Computed values

Within transition-state theory on rev-vdW-DF2//r2SCAN+rVV10, the reaction BuPO3H2 → C4H10O3P* + H* (by C-H scission; BuPO3H2 = butylphosphonic acid) on bare (111) face of platinum (1.07 nm² cell, gas at 10 Pa) (remark: this method missed its lab check on sticking probabilities; assumes that the H is carried off; its electronic state is in doubt; with estimated vibrations) is found to have a base-10 logarithm of the per-site net rate in s⁻¹ at 150 °C, assuming no competing reactions of 1.8, a base-10 logarithm of the per-site net rate in s⁻¹ at 250 °C, assuming no competing reactions of 1.2, a base-10 logarithm of the per-site net rate in s⁻¹ at 350 °C, assuming no competing reactions of 0.6 and a base-10 logarithm of the per-site net rate in s⁻¹ at 450 °C, assuming no competing reactions of 0.2. Within transition-state theory on r2SCAN+rVV10, the reaction Hf(NMe2)4 → Hf(NMe2)3* + NMe2* (Hf(NMe2)4 = tetrakis(dimethylamido)hafnium) at a full inhibitor layer of acetic acid (bound by AcOH → C2H3O2* + ½ H2; 6.8 per nm²), less one molecule per cell, on bare (0001) face of cobalt (1.47 nm² cell, gas at 10 Pa) (remark: not checked against measurements; from a constrained structure, not a true saddle; the product can fall back, so it assumes a further step that takes 1 s; the top may be a constrained point on the way into the layer; with estimated vibrations) is found to have a base-10 logarithm of the per-site net rate in s⁻¹ at 150 °C, assuming no competing reactions of -11.9, a base-10 logarithm of the per-site net rate in s⁻¹ at 250 °C, assuming no competing reactions of -13.2 and a base-10 logarithm of the per-site net rate in s⁻¹ at 350 °C, assuming no competing reactions of -14.0. The reaction [C4H10N]H* + HfCp(NMe2)3 → [C4H10N]Hf(C5H5)(NMe2)2* + HNMe2 (HfCp(NMe2)3 = (cyclopentadienyl)tris(dimethylamido)hafnium) at a full inhibitor layer of butylamine (bound by BuNH2 → C4H11N*; 1.7 per nm²), less one molecule per cell, on amorphous Si3N4 with 4.3 NH2 and 4.3 NH per 100 Å² of surface (1.16 nm² cell, gas at 10 Pa) was studied in transition-state theory on rev-vdW-DF2//r2SCAN+rVV10 (remark: not checked against measurements; its edge-sharing tetrahedra may be unusually reactive; one patch of a glass that a learned potential made; the slab has a lower form; with estimated vibrations), where its base-10 logarithm of the per-site net rate in s⁻¹ at 150 °C, assuming no competing reactions equals 0.3, its base-10 logarithm of the per-site net rate in s⁻¹ at 250 °C, assuming no competing reactions equals -0.6 and its base-10 logarithm of the per-site net rate in s⁻¹ at 350 °C, assuming no competing reactions equals -1.2. The reaction O-H* + HfCl4 → O-HfCl3* + HCl at a full inhibitor layer of butanoic acid (bound by nPrCOOH + OH* → C4H7O2* + H2O; 3.4 per nm²) on amorphous SiO2 with 4.1 OH per nm² (1.45 nm² cell, gas at 10 Pa) was studied in transition-state theory on optB88-vdW//r2SCAN+rVV10 (remark: not checked against measurements; from a constrained structure, not a true saddle; one patch of a glass that a learned potential made; the slab has a lower form; with estimated vibrations), where its base-10 logarithm of the per-site net rate in s⁻¹ at 150 °C, assuming no competing reactions equals -10.9, its base-10 logarithm of the per-site net rate in s⁻¹ at 250 °C, assuming no competing reactions equals -6.3 and its base-10 logarithm of the per-site net rate in s⁻¹ at 350 °C, assuming no competing reactions equals -3.7. The reaction F* + MoOCl4 → MoOFCl4* (bound by one of its O in the place of that F) on a-Al2O3 (F coverage: 7.2 nm⁻²) (1.11 nm² cell, gas at 10 Pa) was studied in transition-state theory on HSE06-D3(BJ)//r2SCAN+rVV10 (remark: r2SCAN+rVV10 missed its lab check on sticking probabilities; includes a rearrangement of the surface; one patch of a glass that a learned potential made; the product can fall back, so it assumes a further step that takes 1 s; the slab has a lower form; with estimated vibrations), where its base-10 logarithm of the per-site net rate in s⁻¹ at 150 °C, assuming no competing reactions equals -8.7, its base-10 logarithm of the per-site net rate in s⁻¹ at 250 °C, assuming no competing reactions equals -8.5, its base-10 logarithm of the per-site net rate in s⁻¹ at 350 °C, assuming no competing reactions equals -9.4 and its base-10 logarithm of the per-site net rate in s⁻¹ at 450 °C, assuming no competing reactions equals -10.2. Within transition-state theory on HSE06-D3(BJ)//r2SCAN+rVV10, the reaction MoCl5 → MoCl4* + Cl* at a full inhibitor layer of aniline (bound by aniline + OH* → C6H6N* + H2O; 2.7 per nm²) on amorphous TiO2 with 4.1 OH per nm² (1.46 nm² cell, gas at 10 Pa) (remark: not checked against measurements; its electronic state is in doubt; one patch of a glass that a learned potential made; the product can fall back, so it assumes a further step that takes 1 s; with estimated vibrations) is found to have a base-10 logarithm of the per-site net rate in s⁻¹ at 250 °C, assuming no competing reactions of 4.1, a base-10 logarithm of the per-site net rate in s⁻¹ at 400 °C, assuming no competing reactions of 2.2 and a base-10 logarithm of the per-site net rate in s⁻¹ at 550 °C, assuming no competing reactions of -0.7. Within transition-state theory on r2SCAN+rVV10, the reaction MoO2Cl2 → MoO2Cl* + Cl* at a full inhibitor layer of aniline (bound by aniline → C6H6N* + ½ H2; 2.0 per nm²), less one molecule per cell, on bare W(110) (1.48 nm² cell, gas at 10 Pa) (remark: not checked against measurements; an unconfirmed saddle; the product can fall back, so it assumes a further step that takes 1 s; with estimated vibrations) is found to have a base-10 logarithm of the per-site net rate in s⁻¹ at 250 °C, assuming no competing reactions of 4.1, a base-10 logarithm of the per-site net rate in s⁻¹ at 400 °C, assuming no competing reactions of 3.5 and a base-10 logarithm of the per-site net rate in s⁻¹ at 550 °C, assuming no competing reactions of 2.9. Within transition-state theory on r2SCAN+rVV10, the reaction C4H10O3P* + H2 → BuPO3H2 + H* at a full inhibitor layer of butylphosphonic acid (bound by BuPO3H2 + OH* → PC4H10O3* + H2O; 4.7 per nm²) on a-Ta2O5 (4.7 OH/nm²) (1.27 nm² cell, gas at 10 Pa) (remark: this method missed its lab check on layers' densities and losses; one patch of a glass that a learned potential made; the loss may only thin the layer; the reference surface relaxed to a lower form; the slab has a lower form) is found to have a base-10 logarithm of the per-site net rate in s⁻¹ at 150 °C, assuming no competing reactions of -22.4, a base-10 logarithm of the per-site net rate in s⁻¹ at 250 °C, assuming no competing reactions of -16.0, a base-10 logarithm of the per-site net rate in s⁻¹ at 350 °C, assuming no competing reactions of -11.7 and a base-10 logarithm of the per-site net rate in s⁻¹ at 450 °C, assuming no competing reactions of -8.6. Within transition-state theory on optB88-vdW//r2SCAN+rVV10, the reaction iPrOH → OiPr* + H* (by O-H scission, with the H going to the surface's N; iPrOH = isopropanol) on bare TiN(100) surface (1.16 nm² cell, gas at 10 Pa) (remark: r2SCAN+rVV10 missed its lab check on sticking probabilities; its electronic state is in doubt; the product can fall back, so it assumes a further step that takes 1 s) is found to have a base-10 logarithm of the per-site net rate in s⁻¹ at 150 °C, assuming no competing reactions of -3.1, a base-10 logarithm of the per-site net rate in s⁻¹ at 250 °C, assuming no competing reactions of -5.0, a base-10 logarithm of the per-site net rate in s⁻¹ at 350 °C, assuming no competing reactions of -6.2 and a base-10 logarithm of the per-site net rate in s⁻¹ at 450 °C, assuming no competing reactions of -7.0. Within transition-state theory on optB88-vdW//r2SCAN+rVV10, the reaction [C6H6N]* + MoCl5 → Cl* + [C6H6N]MoCl4 at a full inhibitor layer of aniline (bound by aniline + OH* → C6H6N* + H2O; 2.3 per nm²), less one molecule per cell, on hydroxylated monoclinic ZrO2(-111) with 4.5 bridging OH nm⁻² (1.33 nm² cell, gas at 10 Pa) (remark: not checked against measurements; in the adsorbed product the ligand only bridges to the surface; its electronic state is in doubt; no saddle was found; other bonds change too; the products lie above the transition state; with estimated vibrations) is found to have a base-10 logarithm of the per-site net rate in s⁻¹ at 250 °C, assuming no competing reactions of 0.6, a base-10 logarithm of the per-site net rate in s⁻¹ at 400 °C, assuming no competing reactions of 4.0 and a base-10 logarithm of the per-site net rate in s⁻¹ at 550 °C, assuming no competing reactions of 4.0. Within transition-state theory on HSE06-D3(BJ)//r2SCAN+rVV10, the reaction [C4H7O2]* + HfCp(NMe2)3 → NMe2* + [C4H7O2]Hf(C5H5)(NMe2)2* (HfCp(NMe2)3 = (cyclopentadienyl)tris(dimethylamido)hafnium) at a full inhibitor layer of butanoic acid (bound by nPrCOOH + OH* → C4H7O2* + H2O; 5.0 per nm²), less one molecule per cell, on amorphous HfO2 with 6.7 OH per nm² (1.19 nm² cell, gas at 10 Pa) (remark: not checked against measurements; from a constrained structure, not a true saddle; one patch of a glass that a learned potential made; the final products' energy is unknown; with estimated vibrations) is found to have a base-10 logarithm of the per-site net rate in s⁻¹ at 150 °C, assuming no competing reactions of -45.0, a base-10 logarithm of the per-site net rate in s⁻¹ at 250 °C, assuming no competing reactions of -37.3 and a base-10 logarithm of the per-site net rate in s⁻¹ at 350 °C, assuming no competing reactions of -32.1. The reaction MoO2Cl2 → MoO2Cl* + Cl* at a full inhibitor layer of pyridine (bound by pyridine → C5H4N* + ½ H2; 4.7 per nm²), less one molecule per cell, on bare (111) face of copper (1.48 nm² cell, gas at 10 Pa) was studied in transition-state theory on r2SCAN+rVV10 (remark: not checked against measurements; the inhibitors move aside, over an unknown barrier; the product can fall back, so it assumes a further step that takes 1 s; with estimated vibrations), where its base-10 logarithm of the per-site net rate in s⁻¹ at 250 °C, assuming no competing reactions equals 3.5, its base-10 logarithm of the per-site net rate in s⁻¹ at 400 °C, assuming no competing reactions equals 1.5 and its base-10 logarithm of the per-site net rate in s⁻¹ at 550 °C, assuming no competing reactions equals -1.1. The reaction SnCl4 → SnCl3* + Cl* on Ge(100)-(2×1), with one H on each dimer atom (1.28 nm² cell, gas at 10 Pa) was studied in transition-state theory on HSE06-D3(BJ)//r2SCAN+rVV10 (remark: r2SCAN+rVV10 missed its lab check on sticking probabilities; a lower path may exist; with estimated vibrations), where its base-10 logarithm of the per-site net rate in s⁻¹ at 150 °C, assuming no competing reactions equals -12.0, its base-10 logarithm of the per-site net rate in s⁻¹ at 250 °C, assuming no competing reactions equals -9.7, its base-10 logarithm of the per-site net rate in s⁻¹ at 350 °C, assuming no competing reactions equals -8.1 and its base-10 logarithm of the per-site net rate in s⁻¹ at 450 °C, assuming no competing reactions equals -6.9. The reaction MoOCl4 → MoOCl3* + Cl* on amorphous MoO3 surface bearing 4.1 OH groups per square nanometer, a model of the native oxide on Mo metal (1.46 nm² cell, gas at 10 Pa) was studied in transition-state theory on rev-vdW-DF2//r2SCAN+rVV10 (remark: this method missed its lab check on sticking probabilities; from a constrained structure, not a true saddle; one patch of a glass that a learned potential made; the product can fall back, so it assumes a further step that takes 1 s; with estimated vibrations), where its base-10 logarithm of the per-site net rate in s⁻¹ at 150 °C, assuming no competing reactions equals -4.7, its base-10 logarithm of the per-site net rate in s⁻¹ at 250 °C, assuming no competing reactions equals -6.4, its base-10 logarithm of the per-site net rate in s⁻¹ at 350 °C, assuming no competing reactions equals -7.6 and its base-10 logarithm of the per-site net rate in s⁻¹ at 450 °C, assuming no competing reactions equals -8.4. Within transition-state theory on ωB97M-V//r2SCAN+rVV10, the reaction N-H* + Ru(EtCp)2 → N-Ru(EtCp)* + EtCpH (Ru(EtCp)2 = bis(ethylcyclopentadienyl)ruthenium) on a-Si2N2O surface with 1.7 NH2 nm⁻², 3.4 OH nm⁻² and 3.4 NH nm⁻² (1.18 nm² cell, gas at 10 Pa) (remark: r2SCAN+rVV10 missed its lab check on sticking probabilities; an upper limit; its edge-sharing tetrahedra may be unusually reactive; one patch of a glass that a learned potential made; the slab has a lower form; with estimated vibrations) is found to have a base-10 logarithm of the per-site net rate in s⁻¹ at 150 °C, assuming no competing reactions of -20.5, a base-10 logarithm of the per-site net rate in s⁻¹ at 250 °C, assuming no competing reactions of -16.5, a base-10 logarithm of the per-site net rate in s⁻¹ at 350 °C, assuming no competing reactions of -14.0 and a base-10 logarithm of the per-site net rate in s⁻¹ at 450 °C, assuming no competing reactions of -12.3. Within transition-state theory on ωB97M-V//r2SCAN+rVV10, the reaction PH2(tBu) → PH(tBu)* + H* (opening one of the surface's Si-Si bonds; PH2(tBu) = (tert-butyl)phosphine) on H-capped silicon (100)-(2×1) surface, one H on each atom of the dimers (1.18 nm² cell, gas at 10 Pa) (remark: r2SCAN+rVV10 missed its lab check on sticking probabilities; the product can fall back, so it assumes a further step that takes 1 s) is found to have a base-10 logarithm of the per-site net rate in s⁻¹ at 150 °C, assuming no competing reactions of -12.4, a base-10 logarithm of the per-site net rate in s⁻¹ at 250 °C, assuming no competing reactions of -10.1, a base-10 logarithm of the per-site net rate in s⁻¹ at 350 °C, assuming no competing reactions of -8.8 and a base-10 logarithm of the per-site net rate in s⁻¹ at 450 °C, assuming no competing reactions of -9.1. The reaction Ru(PhEt)(Et-chd) → Ru(PhEt)* + Et-chd* (Ru(PhEt)(Et-chd) = (1-ethyl-1,4-cyclohexadiene)(ethylbenzene)ruthenium) at a full inhibitor layer of trimethoxy(propyl)silane (bound by Si(nPr)(OMe)3 → SiC6H15O3* + ½ H2; 1.9 per nm²), less one molecule per cell, on bare (0001) face of ruthenium (1.57 nm² cell, gas at 10 Pa) was studied in transition-state theory on r2SCAN+rVV10 (remark: not checked against measurements; a by-product's leaving isn't counted; an upper limit; with estimated vibrations), where its base-10 logarithm of the per-site net rate in s⁻¹ at 150 °C, assuming no competing reactions equals 4.2, its base-10 logarithm of the per-site net rate in s⁻¹ at 250 °C, assuming no competing reactions equals 4.1 and its base-10 logarithm of the per-site net rate in s⁻¹ at 350 °C, assuming no competing reactions equals 4.1. The reaction O-H* + Hf(NMe2)4 → O-Hf(NMe2)3* + HNMe2 (Hf(NMe2)4 = tetrakis(dimethylamido)hafnium) at a full inhibitor layer of (dimethylamino)trimethylsilane (bound by SiMe3(NMe2) + H* → SiC3H9* + C2H7N; 2.7 per nm²), less one molecule per cell, on amorphous WO3 with 4.1 OH per nm² (a model of tungsten's native oxide) (1.46 nm² cell, gas at 10 Pa) was studied in transition-state theory on HSE06-D3(BJ)//r2SCAN+rVV10 (remark: not checked against measurements; from a constrained structure, not a true saddle; its electronic state is in doubt; may be too low, as electrons probably enter the slab's coarsely sampled conduction band; one patch of a glass that a learned potential made; the top may be a constrained point on the way into the layer; with estimated vibrations), where its base-10 logarithm of the per-site net rate in s⁻¹ at 150 °C, assuming no competing reactions equals -17.7, its base-10 logarithm of the per-site net rate in s⁻¹ at 250 °C, assuming no competing reactions equals -15.4 and its base-10 logarithm of the per-site net rate in s⁻¹ at 350 °C, assuming no competing reactions equals -13.8. Within transition-state theory on rev-vdW-DF2//r2SCAN+rVV10, the reaction HfCl4 → HfCl3* + Cl* at a full inhibitor layer of aniline (bound by aniline + OH* → C6H6N* + H2O; 3.8 per nm²) on disordered RuO2 layer on Ru(0001), with 3.8 OH per nm² (a model of ruthenium's native oxide) (1.57 nm² cell, gas at 10 Pa) (remark: not checked against measurements; from a constrained structure, not a true saddle; its electronic state is in doubt; one patch of a glass that a learned potential made; other bonds change too; the product can fall back, so it assumes a further step that takes 1 s; the top may be a constrained point on the way into the layer; with estimated vibrations) is found to have a base-10 logarithm of the per-site net rate in s⁻¹ at 150 °C, assuming no competing reactions of -14.4, a base-10 logarithm of the per-site net rate in s⁻¹ at 250 °C, assuming no competing reactions of -12.3 and a base-10 logarithm of the per-site net rate in s⁻¹ at 350 °C, assuming no competing reactions of -12.4. The reaction [C2H5S]* + Mo(CO)6 → [C2H5S]Mo(CO)5* + CO at a full inhibitor layer of ethanethiol (bound by EtSH → C2H5S* + ½ H2; 5.9 per nm²), less one molecule per cell, on bare Mo(110) (1.54 nm² cell, gas at 10 Pa) was studied in transition-state theory on r2SCAN+rVV10 (remark: not checked against measurements; from a constrained structure, not a true saddle; the separated products may be too high; with estimated vibrations), where its base-10 logarithm of the per-site net rate in s⁻¹ at 150 °C, assuming no competing reactions equals -10.1, its base-10 logarithm of the per-site net rate in s⁻¹ at 250 °C, assuming no competing reactions equals -8.6 and its base-10 logarithm of the per-site net rate in s⁻¹ at 350 °C, assuming no competing reactions equals -7.5.